With PET-MAD-S 1.6+D3(BJ) (machine-learned potential), we obtain for Ru replacing In (Ru_In) (next to 3 As and 1 P) in CuPt-ordered AsIn₂P (substitution level 1/14) a ΔE_sub of 2.05 eV.
Calculations on Cd₃S₄TeZn₂ (space group I4̄m2) with DFT-PBEsol yield an a of 4.068 Å and a lattice constant c of 28.97 Å.
With MACE-MPA-0 (machine-learned potential), we obtain for a neutral Rb vacancy (V_Rb) in FeRbTe₂ (space group C2/c) (vs. pure elements, 32 atoms/cell) an energy of formation of 2.15 eV.
With revPBE, we obtain for a (0001) slab of Ge (space group P6₃/mmc) (17.4 Å slab) a DOS near E_F (about ±0.2 eV) of 0.376 states/eV per atom.
With DFT (LDA), we obtain for a (0 0 1) slab of B20 MnSi (6.7 Å slab) an average nearest-neighbor distance of 2.303 Å, a film thickness (nucleus to nucleus) of 5.175 Å and a shortest interatomic distance d_min of 2.286 Å.
Calculations on AuBiCuSn (space group P3m1) with PET-MAD-S 1.6 (machine-learned potential) (remark: without LO-TO splitting) yield a top zone-centre optical mode of 184 1/cm.
Calculations on a (1 0 0) slab of Pb₄S₃Te (space group C2/m) (21.3 Å slab) with DFT-PBE yield an average nearest-neighbor distance of 2.864 Å, a film thickness (nucleus to nucleus) of 21.03 Å and a shortest interatomic distance d_min of 2.595 Å.
Calculations on the (010) surface of Y2Sc3N5 (space group Immm) (7.0 Å film) with DFT-PBEsol yield an ionization energy of 3.36 eV.
Calculations on NiO₆TiY₂ (space group P2₁/c) with r2SCAN+rVV10 yield a calculated bandgap energy of 2.40 eV.
With rev-vdW-DF2, we obtain for Se replacing C (Se_C) (site 3 of 3) in CHf₂N (space group C2) (substitution level 1/9) a DOS near E_F (about ±0.4 eV) of 0.227 states/eV per atom.
With DFT-HSE06, we obtain for AlAs₆GaIn₄ (space group C222) a calculated bandgap energy of 0.58 eV.
Calculations on Se₈Sn₃Ta (space group P2/m) with PBE+D3(BJ) yield a DOS near E_F (about ±0.4 eV) of 0.241 states/eV per atom.
Calculations on a sheet of Ge₆S₃Se₅Sn₂ with DFT-r2SCAN (remark: doubtful: it relaxed to a cell whose proportions differ from the given one's by over 8%) yield an ionization energy of 5.03 eV.
Calculations on AsCo₂Ni₂P₃ (space group Pmm2) with DFT (LDA) yield an average volume per atom of 12.0 Å^3/atom.
Calculations on NiPdSeTe (space group P3m1) with DFT-PBE yield a calculated bandgap energy of 0.00 eV.
With r2SCAN+D4, we obtain for a neutral N vacancy (V_N) in AlInN₂ (space group I4̄2d) (vs. pure elements, 32 atoms/cell) (remark: doubtful: it includes the strain energy of another functional's geometry) an energy of formation of 3.75 eV.
With SevenNet-l3i5 (machine-learned potential), we obtain for SnGe3S2Te2 (space group Pm) a θ_D from the mean sound velocity of 149.0 K.
With DFT-PBEsol, we obtain for Sb replacing S (Sb_S) (site 1 of 5) in SZn (space group Cm) (substitution level 1/15) an a of 6.593 Å, a b-axis lattice constant of 3.806 Å, a lattice constant c of 15.89 Å, an avg. dopant–NN distance (4 neighbors) of 2.542 Å and a relative change in volume per atom of 2.937 %.
Calculations on CLi₄SrTe (space group R3m) with DFT (LDA) yield a ΔH_f of -0.27 eV per atom.
With DFT-PBE, we obtain for Bi substituting for Si (6-fold site) in γ-Si3N4 (space group Fd-3m) (1 in 12) a ΔE_sub of 9.55 eV.
With MACE-MPA-0 (machine-learned potential), we obtain for C replacing N (C_N) (site 3 of 6) in AlGa₃In₂N₆ (space group P3m1) (substitution level 1/24) a ΔE_sub of 2.18 eV.
With DFT-PBE, we obtain for a (101̄0) slab of CNZr₂ (space group P3̄m1) (5.6 Å slab) an electron work function of 3.08 eV.
With DFT-PBE, we obtain for a neutral Cd antisite on the Hg site (Cd_Hg) in CdCs₄HgTe₂ (space group R3̄m) (-2% biaxial strain in the (0001) plane (cubic {111}), 32-atom supercell, referenced to the pure elements) an energy of formation of 0.58 eV.
With PW91, we obtain for Na5Cl3I2 (space group C2/m) a CBM effective mass of 0.35 m₀.